formula & symmetry & system & functional & remark & result \\
\hline
4H-SiC & - & Pt interstitial defect, 4H polytype, charge -1, spin 1/2, about C1 symmetry, nucleus: C with 4 Si at 1.81 to 1.89 Å, 1.81 Å from the atom with the most spin & PBEsol on HSE06 geometries & - & isotropic HFCC for ¹³C 26.1 MHz; dipolar part of the ¹³C hyperfine interaction, (A∥ − A_iso)/2 3.57 MHz; spin density integrated over the atom's Voronoi cell 0.040 electrons \\
α-cristobalite SiO2(101) with 4.9 single silanols per nm² & - & band of the O-H stretch of hydrogen-bonded OH bonded to Si (the lower in wavenumber of 2 such; one mode per cell) at the reacting site after the step O-H* + RuCpEt(CO)2 → O-Ru(C5H5)(CO)2* + C2H6, 1.6 nm² cell & PBEsol & such values missed their lab check in r2SCAN+rVV10; the product may have lower forms & harmonic vibrational frequency 3216 1/cm \\
hydroxylated monoclinic HfO2(-111), with 2.3 terminal OH, 2.3 bridging OH and 2.3 H2O per nm² & - & C atom (in C8H25N4Sn; bonded to 3 H and N; C-N 1.45 Å; one of 6 alike) of reacted Sn(NMe2)4 (turned into C8H25N4Sn (with H from the slab, on Hf and O)), coverage 0.76 per nm² & PBEsol ΔSCF on r2SCAN+rVV10 geometries & its lab check passed, but had no case like this; other products may be lower & BE(C 1s) relative to E_vac of the surface prior to adsorption (single-line experimental calibration) 290.16 eV \\
indium phosphide (InP) & - & substitutional Ta on the In site, N↑ − N↓ equivalent to 0 μB at q = +2 and 1 μB at q = +1 & r²SCAN & such energies were too low in their lab check & E_em^vert (e⁻ capture, initial q = +2) 0.50 eV; vertical absorption energy for exciting an electron from the defect at charge +1 to the conduction band 0.76 eV; vertical transition energy for radiative hole capture, initial charge state +1 0.27 eV; vertical hole photoionization energy of the defect in charge state +2 0.53 eV \\
SiGe (F-43m) with Pb on 1.56% of the Si sites (3.7×10²⁰ cm⁻³) & - & ordered alloy, periodic array of neutral dopants, at the undoped r2SCAN lattice, no spin-orbit coupling & HSE06 on r2SCAN geometries & this method missed its lab check & computed change in the gap between the host-like VBM and CBM on doping -0.039 eV \\
alpha-Al₂O₃ & - & substitutional N on the O site, N↑ − N↓ equivalent to 1 μB at q = +2 and 0 μB at q = +1 & r²SCAN & the spin is unsure; from an extrapolated curve; such barriers missed their lab check, and real ones can be far lower & classical hole capture barrier at charge +1 from the configuration coordinate diagram 0.24 eV; Marcus hole-capture barrier, q = +1 0.25 eV \\
intergranular diffusion of carbon along the Σ3(111)[11̄0] symmetrical tilt boundary of bcc molybdenum & - & - & RPBE & the same calculation in r2SCAN missed its lab check & activation energy Q for diffusion parallel to [11̄0], incl. any defect formation 1.87 eV; activation energy Q for diffusion parallel to [112̄], incl. any defect formation 1.91 eV; activation energy difference relative to bulk diffusion, along the easiest direction 0.63 eV; minimum Q_gb plus segregation energy, relative to lattice diffusion -1.59 eV \\
reaction Rh(EtCp)(cod)* → Rh(cyclo[CH2CH2CHCHCH2CHCHCH])(EtCp)* + H* on Rh(111) precovered with 7.6 O per nm² & - & 1.57 nm² cell, cod: 1,5-cyclooctadiene & rev-vdW-DF2 & this method missed its lab check on clean surfaces' barriers; includes a transfer of charge that depends on the cell, and is probably overstated; the layer has a lower arrangement that the search missed; the layer rearranges into a higher form than its reference, and a lower one may exist; the search may have missed a lower arrangement of the layer & activation barrier relative to the adsorbed reactant 0.89 eV \\
one S atom on free-standing monolayer 1H-WSe2 with one Se vacancy in the upper face & - & where it lands from below & r2SCAN+rVV10 & - & guest z-position relative to the sheet's mid-plane, positive upward -3.77 angstrom; Bader charge q on the S atom -0.42 e; magnetic moment in the PAW sphere of S 0.00 μB; nearest-neighbor distance from guest S to sheet Se 2.09 angstrom; max. atomic displacement (sheet) 0.15 angstrom; total spin moment M_s 0.00 μB \\
rutile GeO₂ & P4₂/mnm & substitutional Cu on the Ge site, N↑ − N↓ equivalent to 2 μB at q = -1 and 1 μB at q = -2 & HSE06 + one-dimensional multiphonon theory & such values missed their lab check badly, and real capture can be far faster & direct multiphonon-emission cross section for conduction-band electron capture at 300 K, q = -1 9.6e-18 cm²; direct multiphonon-emission cross section for conduction-band electron capture at 150 K, q = -1 3.9e-18 cm²; direct multiphonon-emission cross section for conduction-band electron capture at 450 K, q = -1 1.5e-17 cm²; C_n (300 K, direct multiphonon capture, defect charge q = -1 before capture) 2.1e-10 cm³/s; apparent activation energy for thermally activated electron capture, from σ_n(T) near 300 K, capture at charge -1 0.03 eV \\
a-Ga₂O₃ & - & O atom (bonded to 3 Ga; 3.15 Å from the defect) (the lower in coupling of 2 such) at an O vacancy holding two H (charge +2; as one H on metal and a hydroxyl; the missing O was bonded to 3 Ga; nearest metals Ga at 1.7 Å, Ga at 2.1 Å, Ga at 2.9 Å, Ga at 3.3 Å and Ga at 3.4 Å) & HSE06 on r2SCAN geometries & such values missed their lab check; a learned potential made the glass & oxygen-17 quadrupolar coupling C_Q 4.80 MHz \\
amorphous In-Zn-O with In:Zn = 2:1 & - & Zn atom (bonded to 4 O; to 5 O without the defect; 2.35 Å from the defect) at an O vacancy (charge +2; the missing O was bonded to 4 In and 1 Zn; nearest metals In at 2.3 Å, In at 2.3 Å, Zn at 2.4 Å, In at 2.4 Å and In at 2.5 Å) & HSE06 on r2SCAN geometries & such values missed their lab check; a learned potential made the glass & ⁶⁷Zn NMR quadrupolar coupling parameter C_Q 32.5 MHz \\
zircon-type ZrSiO₄ & - & P interstitial defect & r²SCAN & - & shortest P–O separation, defect charge +3 1.58 angstrom; shortest P–O separation, defect charge +1 1.78 angstrom; shortest P–O separation, defect charge -1 1.90 angstrom; shortest P–Si separation, defect charge -3 2.15 angstrom \\
initially bare tetragonal SrTiO3(001), TiO2-ended, after adsorbing 0.8 HCl per nm² & - & 1.21 nm² cell & r2SCAN+rVV10 & - & average Bader charge, before surface modification, on surface Ti atoms that receive 1 added Cl 2.29 e; average Bader charge on surface Ti atoms with 1 added Cl, after surface modification 2.31 e; pre-modification average Ti–O back-bond distance (bonds that remain unbroken) at surface Ti sites that bind 1 added Cl 1.929 angstrom; mean Ti–O back-bond length after modification, intact back bonds of surface Ti bonded to 1 added Cl 2.015 angstrom \\
bare r-TiO₂(110) (r = rutile) & - & etch step NF3(g) → 2 F (each on 1 Ti) + NF (on 1 O), with the surface's Ti-O parted (NF3 breaking its N-F bond), surface unit cell of 1.15 nm² & RPBE//r2SCAN+rVV10 & not checked against measurements; sensitive to the slab's thickness & activation energy E_a, referenced to the adsorbed state 0.68 eV; transition-state energy vs. reactants at infinite separation 0.94 eV; reverse barrier 4.05 eV; E_a,overall (largest rise from any state to a later one) 0.94 eV \\
amorphous In-Zn oxide (In:Zn = 1:3) & - & In atom (neighbours O at 2.14, 2.16, 2.19, 2.26, 2.32 and 2.37 Å; nearest metal Zn at 3.03 Å; 2.49 Å from the defect) at interstitial H (charge +1; as a hydroxyl; nearest metals Zn at 2.3 Å, In at 2.5 Å, In at 2.5 Å, In at 2.7 Å and In at 2.8 Å) & LAK on r2SCAN geometries & such values missed their lab check, which had only other elements; a learned potential made the glass & ¹¹⁵In quadrupole coupling C_Q (eQV_zz/h) 35 MHz; η (EFG) 0.32 \\
zinc-blende ZnS & F-43m & interstitial H, net spin 1 μB at charge 0 and 0 μB at charge -1 & r²SCAN & one charge is never the lowest (negative U); from an extrapolated curve; such barriers missed their lab check, and real ones can be far lower & classical hole capture barrier at charge -1 from the configuration coordinate diagram 0.18 eV \\
hydroxylated monoclinic ZrO2(-111), with 4.5 bridging OH per nm² & - & surface Zr atom (bonded to H and 6 O; 1.3 Å below the adsorbate-free surface's top heavy atom) beside the adsorbed product of the step O-Zr(C5H5)(NMe2)2* → O-ZrH(C5H5)(NMe2)* + MeN=CH2 (earlier: ZrCp(NMe2)3 binds at O-H and loses NMe2 as HNMe2), coverage 0.75 per nm² & r2SCAN+rVV10 & the product may have lower forms & bond length d(Zr-H) 2.03 angstrom; length of the shortest zirconium–oxygen bond 2.05 angstrom; longest Zr–O bond 2.25 angstrom \\
Zn(OH)(H₂O)₂-OIn(OH)₂(H₂O) + HF₂⁻ reaction in water (Zn-O cleavage, cluster model of In, Ga, Zn or Sn oxide, e.g. IGZO, ITO) & - & 3 added explicit waters, c(etchant) = 1 mol/L, via initial addition of the new group to the metal & ωB97M-V/C-PCM//B3LYP-D4 & this method missed its lab check; includes the metal's uptake of water; the metal may hold too few waters; forms with a further bridge, which can be much lower, were left out & relative Gibbs energy of TS1 (Zn-F formation, 25 °C, separated reactants taken as zero) -25.2 kJ mol⁻¹; Gibbs free energy of the intermediate (bond intact, new non-water ligand on the metal) relative to the separated reactants at 25 °C -48.4 kJ mol⁻¹; G(TS2) − G(separated reactants) for the Zn–O bond-breaking step at 25 °C -29.0 kJ mol⁻¹; relative free energy of the product complex (PC) at 25 °C, with the sum of the isolated reactants set to zero -33.3 kJ mol⁻¹ \\
SiI₂N(CH₃)₂* dissociation to SiIN(CH₃)₂* + I* on the Ti₅Si₃(0001) surface exposing both Si and Ti & - & - & rev-vdW-DF2 & this method missed its lab check; the program warned about an electronic state & activation barrier relative to the adsorbed reactant 0.71 eV \\
product-side complex of the gas-phase protolysis Al(N(CH₃)₂)3 + CH₃SH = Al(N(CH₃)₂)2(CH₃S) + HN(CH₃)₂ & - & spin multiplicity 1 & ωB97X-D3(BJ) & - & r_Al–N (bond cleaved in the reaction) 2.04 angstrom; Al-N MBO (bond broken on reaction) 0.56; r_H–S (bond cleaved in the reaction) 3.11 angstrom; H-S MBO (bond broken on reaction) 0.00; r(Al–S) for the bond made in the reaction 2.23 angstrom; Mayer bond index of the Al-S bond that the reaction creates 1.09 \\
reaction Ru(Cp)* → Ru* + (Cp)* on Al-terminated RuAl(100) precovered with 7.4 Al per nm² & - & 1.07 nm² surface supercell & harmonic transition-state theory on rev-vdW-DF2 & this method missed its lab check on clean surfaces' barriers; DFT didn't follow the whole path & log10 of the forward rate constant in s⁻¹ at 200 °C -8.5; log10 of the forward rate constant in s⁻¹ at 300 °C -4.7; log10 of the forward rate constant in s⁻¹ at 400 °C -2.1; common logarithm of the rate constant of the back reaction in s⁻¹ per site, at 300 °C and unit coverages 10.5 \\
amorphous In-Ga oxide (In:Ga = 1:1) & - & O atom (bonded to 2 In and 1 Ga; to 3 In and 1 Ga without the defect; 3.72 Å from the defect) at an O vacancy (charge +2; the missing O was bonded to 3 In and 1 Ga; nearest metals In at 2.0 Å, In at 2.1 Å, Ga at 2.3 Å, In at 2.5 Å and Ga at 3.3 Å) & LAK on r2SCAN geometries & such values missed their lab check; a learned potential made the glass & oxygen-17 quadrupolar coupling C_Q 5.43 MHz \\
wurtzite GaN & P63mc & F on N's site next to Mn on Ga's site, charge +2, spin 2, about Cs symmetry, nucleus: Mn with 3 N at 1.90 to 1.92 Å and 1 F at 2.29 Å, part of the defect and with the most spin & HSE06 & not checked against measurements & ⁵⁵Mn quadrupole coupling constant C_Q -82.3 MHz; quadrupole asymmetry parameter 0.68 \\
amorphous InGaZnO_x (In/Ga/Zn molar ratio 1/2/1) & - & H atom (neighbours Ga at 1.57 Å (which has 4 O); nearest O at 2.29 and 2.64 Å) at an O vacancy with one H 3.7 Å away (charge 0; as H on metal; the missing O was bonded to 1 In and 2 Ga; the metals nearest to the vacant site are In at 1.7 Å, Ga at 1.8 Å, In at 2.7 Å, Ga at 2.8 Å and Ga at 3.2 Å) & LAK on r2SCAN geometries & a learned potential made the glass; it may ionize in a larger cell; this form is never the stable one in HSE06 & atomic s spin population ρ_s in the PAW sphere 0.004 electrons \\
wurtzite AlN & P63mc & Hf on Al's site next to Hf on Al's site, charge 0, spin 1, about Cs symmetry, nucleus: Al with 4 N at 1.88 to 1.91 Å, 3.04 Å from the atom with the most spin & HSE06 & the ground state is unsure; the isotropic part lacks core polarization & isotropic ²⁷Al HFCC 2.45 MHz; ²⁷Al anisotropic hyperfine constant b (A∥ = a + 2b) 2.23 MHz \\
gaseous AlCl3(thf) & - & name: trichloro(tetrahydrofuran)aluminium & binary-encounter-Bethe (BEB) theory on G0W0 levels//ωB97X-D3(BJ) & this method missed its lab check & maximum total electron-impact ionization cross section 24.7 Å² \\
reaction Cu(hfac)(cod)* + O* → Cu(hfac)* + cyclo[CH(O)CH2CH2CHCHCH2CH2CH]* on Cu(111) & - & cod: 1,5-cyclooctadiene, hfac: hexafluoroacetylacetonate & harmonic transition-state theory on RPBE//rev-vdW-DF2 & the saddle is only one stage's, and another may be higher; the barrier may be far too high, as the path may not begin at the reactant's lowest pose; DFT didn't follow the whole path & log10 of the forward rate coefficient in s⁻¹ per surface site at 200 °C, for unit coverages of the reactants -14.0; log10 of the forward rate coefficient in s⁻¹ per surface site at 300 °C, for unit coverages of the reactants -9.5; log10 of the forward rate coefficient in s⁻¹ per surface site at 400 °C, for unit coverages of the reactants -6.4; common logarithm of the rate constant of the back reaction in s⁻¹ per site, at 300 °C and unit coverages -10.1 \\
oxidative addition reaction RuCl₂(CO)₂ + SiH₂Cl₂ → Ru(SiH₂Cl)Cl₃(CO)₂ in the gas phase & - & - & r2SCAN-D4//ωB97X-D3(BJ) (ωB97X-V for some structures) & the same calculation in ωB97M-V missed its lab check on transition metals' reaction enthalpies; a species has a lower, rearranged form; a species is a high-lying triplet, not what would really form & ΔH_r(T = 298 K) 145.6 kJ mol⁻¹ \\
MoSe₂ monolayer supported on a polar α-In₂Se₃-like In₂S₃ monolayer & - & 2×2 overlayer on a (√3×√3)R30° polar substrate strained to fit, tetrahedral side up, substrate P↑ (toward MoSe₂) & optB86b-vdW & not checked against measurements & electrostatic potential jump across the slab, top minus bottom vacuum 1.481 V \\
GaAs (space group F-43m) doped with Hg to 1.4×10²¹ cm⁻³ (6.25% substitution of Ga) & - & neutral dopants in a periodic supercell, undoped r2SCAN lattice parameters, without SOC & r²SCAN & not checked against measurements & valence band edge shift due to doping (lowest split component) -0.787 eV; spectral weight (SW) of the lowest of the levels split from the top of the valence band 10 %; energy of the second-lowest VBM-derived level in the doped crystal relative to the undoped VBM 0.228 eV; weight of the second-lowest split VBM level in the spectral function 87 % \\
amorphous Ga-Zn-O with Ga:Zn = 2:1 & - & Ga atom (neighbours O at 1.83, 1.90, 1.93 and 2.01 Å; nearest metal Ga at 2.88 Å; 1.76 Å from the defect) at an O vacancy (charge +1; the missing O was bonded to 2 Ga and 1 Zn; nearest metals Ga at 1.7 Å, Ga at 1.8 Å, Zn at 2.1 Å, Zn at 3.1 Å and Ga at 3.3 Å) & LAK on r2SCAN geometries & not checked against measurements; a learned potential made the glass; the isotropic part lacks core polarization; this form is never the stable one in HSE06 & a_iso for ⁶⁹Ga 457 MHz; ⁶⁹Ga principal hyperfine coupling (smallest in magnitude) 427 MHz; intermediate-magnitude principal value of the ⁶⁹Ga hyperfine tensor 429 MHz; largest-magnitude principal value of the ⁶⁹Ga hyperfine tensor 514 MHz \\